Calculated properties

PET-MAD-S 1.6+D3(BJ) (machine-learned potential) run on monoclinic GaIn6As2PSb4 (Cm) finished: bulk modulus = 50 GPa
DFT (PBEsol) run on monoclinic ScSe2 (C2/m), (001) surface, 15.7-Å-thick slab finished: surface energy = 0.4 J/m2
DFT-LDA run on tetragonal Ni2SrSb2 (P4/nmm) finished: density of states within about 0.2 eV of the Fermi level = 0.634 states/eV per atom
PBEsol+DMFT run on tetragonal AuPd2Mn (P4/mmm) finished: largest lasting moment of a d shell in the paramagnet = 4.077 μB, largest instantaneous moment of a d shell = 4.157 μB
HSE06 hybrid DFT run on monoclinic Al8Cu4Dy (C2/m) finished: density of states within about 0.4 eV of the Fermi level = 0.207 states/eV per atom, spin polarisation near the Fermi level = 2.47 %, largest spin moment on one atom = 5.083 μB
rMS-RPBEl run on Sc5Se4S (I4/m), (110) surface, 12.0 Å film finished: work function = 2.7 eV
DFT (PBEsol) run on In2ScAg3 (P4/mmm) finished: calculated band gap = 0.0 eV
DFT (PBEsol) run on RaBiO2I (Cmcm), (100) surface, 9.2 Å film finished: calculated smallest direct gap = 0.866 eV
r2SCAN+rVV10 run on monazite-type BiPO4 (P21/c), Mo substituting for P, 1 in 4 finished: net spin moment of the cell = 1 μB
DFT (PBEsol) run on VNbO4 (Cmm2) finished: magnetic moment = 0.3 μB/atom
MS-PBEl run on InPt5, slab model of the (010) surface, parent-cubic {110} orientation, thickness of about 8 Å, with replacement of the outermost platinum by gold finished: work function = 5.0 eV
r2SCAN meta-GGA run on tetragonal Ir8Nb (I4/mmm), neutral iridium vacancy (V_Ir) (next to 11 Ir and 1 Nb), 27-site supercell, μ_Nb at the Nb-rich limit finished: formation energy = 2.3 eV